W_Mo with an adjacent S vacancy in freestanding single-layer 2H-MoS₂ | DFT-HSE06 | stable charge state at midgap Fermi level 0.00 e | q_max (stable charge states) 0.00 e | lowest accessible stable charge state q -1 e
Lu-substituted polar orthorhombic ZrO₂ with Lu on 6.25% of cation sites and 1.56% of the O sites vacant to compensate it, (001)-oriented film, ε = -2% (biaxial), one Zr₃₀Lu₂O₆₃ special quasirandom structure, monodomain, x1 along the long cell axis, x3 along P referenced to fluorite | DFT-PBEsol (remark: not checked against measurements; functionals disagree widely) | piezoelectric tensor element e33 -0.74 C/m²
amorphous InGaZnO4, Zn atom (bonded to 4 O at 1.90 to 2.19 Å), defect-free, quenched sample 2 | r²SCAN with semicore states (remark: such values missed their lab check; a learned potential made the glass) | ⁶⁷Zn quadrupolar coupling constant C_Q -33.5 MHz
CF₃COOH/a-Si₂N₂O (surface groups per nm²: 1.7 NH₂, 3.4 OH, 3.4 NH), 0.85 intact molecules per nm² | RPBE-D3//r²SCAN+rVV10 (remark: not checked against measurements; one small patch, and a learned potential made the glass; the surface is metastable, as it has a lower form; at best metastable, as a reacted form is lower in r2SCAN+rVV10) | electronic adsorption energy ΔE_ads, exothermic negative -0.77 eV
RuAl in Pm-3m, step along [1-10] on the (110) surface, unreconstructed, one layer high, from the vicinal (4 4 -1) surface with terraces 11.9 Å wide, lowest-energy edge termination in PBEsol at midway chemical potentials, whose least coordinated atom is Al with 7 neighbours, with 0.5 more Al atoms per period than the crystal and its terraces would have | RPBE on rescaled PBEsol geometries (remark: such dipoles came out smaller than the few measured ones) | electric dipole moment of one repeat length of step (positive for work function change ΔΦ < 0) 0.073 D
transition state of the gas-phase oxidative addition Rh(C2H4)2(acac) + H2 → RhH2(C2H4)2(acac), singlet path; acac: acetylacetonate | ωB97X-D3(BJ) | magnitude of the imaginary vibrational frequency 704 cm^-1 | Hirshfeld fragment charge (first reactant) 0.04 e
amorphous SiO₂ surface at a coverage of 4.1 Si-CH₃ groups per nm², C atom (in C7H6O; bonded to H, O and C, and to C of the surface) of reacted benzaldehyde (turned into C8H9O (with CH3 from the slab, on Si)), surface coverage 0.69 nm⁻² | r²SCAN ΔSCF on r²SCAN+rVV10 geometries (remark: not checked against measurements; one small patch, and a learned potential made the glass; other products may be lower) | core-level C 1s binding-energy shift (relative to C bonded to H, O and C in gaseous benzaldehyde) -1.87 eV | initial-state part of the C 1s shift (relative to C bonded to H, O and C in gaseous benzaldehyde) -0.84 eV | final-state (screening) part of the C 1s shift (relative to C bonded to H, O and C in gaseous benzaldehyde) -1.03 eV
OH-terminated amorphous Al₂O₃ (7.2 OH nm⁻²), inhibitor layer of pyrrole (bound by pyrrole + OH* → C4H4N* + H2O), simulation cell cross-section 1.11 nm² | optB88-vdW//r²SCAN+rVV10 (remark: r2SCAN+rVV10 missed its lab check on layers' densities and losses; one patch of a glass that a learned potential made; sensitive to the site; the slab has a lower form; this layer may not form) | saturation coverage, until sites run out or further molecules gain over 0.6 eV less than the first 2.7 molecules per nm²
gaseous c-C4HF7, name: heptafluorocyclobutane | ωB97M-V//ωB97X-D3(BJ) | F 2p weight in the hole orbital created by vertical ionization 52 % | C 2p weight in the hole orbital created by vertical ionization 41 % | portion of the vertically ionised orbital falling outside the shells occupied in the free atoms 7 % | rms radius of the orbital vacated by ionization without geometry relaxation 1.8 angstrom
rhombohedral YOF in R-3m, Mo on Y's site | DD-RSH-CAM (remark: a charge may not be stable; the carriers may be the host's own) | lower end of the stable charge-state range -5 e
clean Co(0001) surface, reaction SiMe2(NMe2)2 → SiMe2(NMe2)* + NMe2* (SiMe2(NMe2)2 = bis(dimethylamino)dimethylsilane), supercell area 0.84 nm², p_gas = 10 Pa | transition-state theory on optB88-vdW//r²SCAN+rVV10 (remark: r2SCAN+rVV10 missed its lab check on sticking probabilities; crowded by its periodic images; the product can fall back, so it assumes a further step that takes 1 s; with estimated vibrations) | base-10 logarithm of the per-site net rate in s⁻¹ at 150 °C, assuming no competing reactions -2.1 | base-10 logarithm of the per-site net rate in s⁻¹ at 250 °C, assuming no competing reactions -4.9 | base-10 logarithm of the per-site net rate in s⁻¹ at 350 °C, assuming no competing reactions -6.8 | base-10 logarithm of the per-site net rate in s⁻¹ at 450 °C, assuming no competing reactions -8.2
amorphous In-Zn mixed oxide with a molar In-to-Zn ratio of 1:2, In atom (bonded to 6 O at 2.09 to 2.49 Å), pristine structure from quench run 2 | r²SCAN with semicore states (remark: such values missed their lab check, which had only other elements; a learned potential made the glass; the sign means little, as η is near 1) | C_Q(¹¹⁵In) -153 MHz
NH₂/NH-terminated amorphous Si₃N₄ (4.3 NH₂/nm², 4.3 NH/nm²), reaction N-H* + Ru(tmm)(CO)3 → N-Ru(CO)3(tmm·H)* (Ru(tmm)(CO)3 = tricarbonyl(trimethylenemethane)ruthenium) at a full inhibitor layer of HCOOH (bound by HCOOH + NH2* → CHO2* + NH3; 4.3 per nm²), supercell area 1.16 nm², p_gas = 10 Pa | transition-state theory on r²SCAN+rVV10 (remark: not checked against measurements; from a constrained structure, not a true saddle; its edge-sharing tetrahedra may be unusually reactive; one patch of a glass that a learned potential made; the product can fall back, so it assumes a further step that takes 1 s; the slab has a lower form; the true top may be higher; with estimated vibrations) | base-10 logarithm of the per-site net rate in s⁻¹ at 150 °C, assuming no competing reactions -12.2 | base-10 logarithm of the per-site net rate in s⁻¹ at 250 °C, assuming no competing reactions -12.5 | base-10 logarithm of the per-site net rate in s⁻¹ at 350 °C, assuming no competing reactions -12.6
*Al(CH₂CHCH₂)Cl → *Al(CH₂CHCH₂) + *Cl on the Al/Ni-terminated NiAl(110) facet | optB88-vdW//rev-vdW-DF2 (remark: this method puts whole depositions too far uphill) | ΔE_r (each adsorbed species calculated separately) 0.60 eV
gaseous CF3CFCF2CF2CF3 | ωB97M-V//ωB97X-D3(BJ) (remark: not checked against measurements) | adiabatic ionisation potential (AIP) for forming the rearranged cation 9.17 eV
rutile TiO2 with 3 Sc for Ti and 1 interstitial Sc in 16 formula units, lowest arrangement found, stress-free, space group P1 | r²SCAN+rVV10 (remark: not checked against measurements; the rutile cell can't hold a distortion that may lower it) | average Ti bond length 1.925 angstrom | smallest nearest-neighbor distance around Ti 1.763 angstrom | ECN of Ti 5.2 | maximum displacement d_max of Ti from its ideal site 0.49 angstrom | average Sc bond length 2.078 angstrom | smallest nearest-neighbor distance around Sc 2.002 angstrom
cleavage of iodine from surface-bound SiI₃OH, with SiI₂OH and I both staying adsorbed, on tetragonal WSi₂(112) terminated by silicon | RPBE//rev-vdW-DF2 (remark: the reactant is unbound in this method, so this means little) | activation energy (E_a) relative to the adsorbed reactant state 0.17 eV
4H-SiC in P63mc, Sn on Si's site, 4H polytype, hexagonal (h) Si site, neutral, 1e20 defects/cm³, averaged over directions | HSE06 (partly with r²SCAN force constants) + T-matrix and Boltzmann transport (remark: the same calculation in r2SCAN missed its lab check; from a small supercell, whose images affect the defect strongly) | lattice thermal conductivity κ_L at room temperature in the mass-only approximation for defect scattering 177 W/m-K | κ_L (300 K, defect IFC perturbation only) 382 W/m-K
H-covered GaN(0001), reaction GaCl(g) + H* → GaHCl* (insertion in a surface bond) at a surface Ga atom, H on three top atoms in four, 1.05 nm² cell | transition-state theory on HSE06-D3(BJ)//r²SCAN+rVV10 (remark: not checked against measurements) | common logarithm of the barrier-crossing frequency per free site, in s⁻¹, from the gas at 1 Torr and 700 °C 1.7 | common logarithm of the barrier-crossing frequency per free site, in s⁻¹, from the gas at 1 Torr and 900 °C 1.8 | common logarithm of the barrier-crossing frequency per free site, in s⁻¹, from the gas at 1 Torr and 1100 °C 1.9 | log10[k(700 °C)/s⁻¹], starting from the adsorbed state 2.7 | log10[k(900 °C)/s⁻¹], starting from the adsorbed state 4.5 | log10[k(1100 °C)/s⁻¹], starting from the adsorbed state 5.8
amorphous In-Ga mixed oxide with a molar In-to-Ga ratio of 1:5, In atom (neighbours O at 2.10, 2.10, 2.15, 2.24, 2.25 and 2.32 Å; nearest metal Ga at 2.92 Å; 4.6 Å from the defect) at interstitial H (charge 0; as H on metal; nearest metals Ga at 2.2 Å, In at 2.8 Å, Ga at 2.8 Å, Ga at 3.0 Å and Ga at 3.1 Å) | HSE06 on r²SCAN geometries (remark: a learned potential made the glass; the structure isn't a minimum in HSE06; this method's Ga and In couplings were 30 to 70% too small in two measured radicals; the isotropic part lacks core polarization; this form is never the stable one in HSE06) | ¹¹⁵In isotropic hyperfine coupling constant 29.1 MHz | weakest principal hyperfine coupling to the indium-115 nucleus 27.1 MHz | principal hyperfine parameter A_ii of ¹¹⁵In (second largest in magnitude) 27.2 MHz | A_max(¹¹⁵In) (hyperfine principal value of largest magnitude) 33.0 MHz
AlNbNi₂ in #225 | LAK (remark: not checked against measurements; the lattice has imaginary phonons at 295 K in one or more functionals) | Fermi surface area (both spin channels included) 24.3 Å⁻² | ⟨v_F⟩ 3.86 ×10⁵ m/s | g(E_F), electronic density of states per atom at the Fermi level 0.535 states/(eV atom)
Si–Si bond-breaking reaction of NH₄⁺/F⁻ with Si(SiH₃)₂(OH)-SiH₃, a cluster model for silicon, in water, 3 extra explicit H2O, [preassociated etchant] = 1 M, associative mechanism | ωB97M-V/SMD//B3LYP-D4 (remark: this method missed its lab check) | E_elec(PC) rel. to isolated reactants -112.0 kJ/mol
gas-phase ion-pair formation e⁻ + GaMe(PH3) → Ga(PH3)⁺ + CH3⁻ + e⁻ | CCSD(T)//ωB97X-D3(BJ) (remark: not checked against measurements) | thermodynamic threshold (T = 0 K) 7.90 eV
interfacial Ag at coincident Cu(111)/w-AlN(0001) (Al-terminated), 1 solute per 0.72 nm², 13:9 surface unit cell match, twist angle 13.9°, AlN strain -2.2% and -2.2% | DFT-r2SCAN (remark: not checked against measurements; an idealized interface, with no sites tried inside the AlN; the conductor would break within itself first; includes a transfer of charge that parted faces wouldn't have) | free-surface segregation energy of a substitutional solute in bulk copper, segregated to the AlN fracture surface (negative if bound) -0.63 eV
the gas-phase dissociative electron attachment e⁻ + Se(OH)(OMe) → Se(OMe) + OH⁻ | PBE0-D3(BJ)//ωB97X-D3(BJ) (remark: not checked against measurements) | thermodynamic threshold (T = 0 K) 1.21 eV
twin boundary on (113) in MnP-type NiSi | DFT-PBEsol (remark: not checked against measurements) | separation energy 3.05 J/m^2
perovskite-structured KTaO₃, (001) film at +3% biaxial strain, space group Amm2, pseudocubic axes a ≤ b, single domain at 0 K and fixed strain | DFT-PBEsol (remark: the same calculation in r2SCAN+rVV10 missed its lab check; the soft mode is very sensitive to the pseudopotentials) | smallest principal static dielectric constant ε_s,min 20.4 | intermediate principal static dielectric constant 28.7 | ε_static (largest eigenvalue) 36.7
the aqueous half-reaction [MoF3(OH)(H2O)2] + H⁺ + e⁻ ⇌ [MoF3(H2O)3] | PBE0-D3(BJ)/SMD//B3LYP-D4 with 12 explicit outer waters (remark: the method's mean absolute error on like measurements is 0.19 V) | standard reduction potential vs. SHE 0.30 V
OH⁻ attack on Ge(SiH₃)₂(OH)–H (molecular model of SiGe) in water with rupture of the Ge–H bond, 3 added explicit waters, c(etchant) = 1 mol/L, along the associative path | r²SCAN-D4/SMD//B3LYP-D4 (remark: this method missed its lab check; no saddle was found, so a constrained structure stands in for it) | Gibbs energy of the Ge–H cleavage transition state (TS2) at 25 °C measured from the reactants at infinite separation 93.9 kJ/mol
gaseous Mo(allyl), name: (allyl)molybdenum | B2GP-PLYP-D3(BJ)//ωB97X-D3(BJ) | E(sextet) − E(quartet) 0.43 eV
clean Ru(0001) surface, tetrakis(dimethylamido)hafnium adsorbed on a full inhibitor layer of pivalic acid (bound by tBuCOOH → C5H9O2* + ½ H2; 3.8 per nm²), simulation cell cross-section 1.57 nm² | transition-state theory on r²SCAN+rVV10 (remark: not checked against measurements; with estimated vibrations) | log10 of the rate coefficient for molecular desorption in s⁻¹ at 150 °C 12.3
IrO₂ in #136, F in an interstitial position, in equilibrium with F₂ at 1 bar, compound phases excluded | r²SCAN+rVV10 on rescaled r²SCAN geometries (remark: not checked against measurements) | log10 of the equilibrium concentration of dissolved F in atoms per host atom at 100 °C -27.7 | log10 of the equilibrium concentration of dissolved F in atoms per host atom at 400 °C -17.3 | log10 of the equilibrium concentration of dissolved F in atoms per host atom at 800 °C -12.5